Computed values

| formula | functional | remark | result |
|---|---|---|---|
| the reaction Co(CH2CHCH2)(CO)3(g) + 3 O2(g) → Co(s) + 3 CO2(g) + 3 CO(g) + 5/2 H2(g) | r2SCAN+rVV10//rev-vdW-DF2 | this method missed its lab check, putting depositions too far uphill | electronic energy change of the reaction, ΔE -9.14 eV; reaction free energy ΔG(T = 200 °C, p$_i$ = 1 bar for each gas) -12.33 eV; reaction free energy ΔG(T = 300 °C, p$_i$ = 1 bar for each gas) -12.89 eV; reaction free energy ΔG(T = 400 °C, p$_i$ = 1 bar for each gas) -13.44 eV |
| electrode reaction [WO$_2$Cl$_2$(H$_2$O)$_2$](aq) + e⁻ → [WOCl$_2$(OH)$_2$(H$_2$O)]⁻(aq) | ωB97M-V/SMD//B3LYP-D4 with 12 explicit outer waters | the method's mean absolute error on like measurements is 0.19 V | standard reduction potential vs. SHE 0.01 V |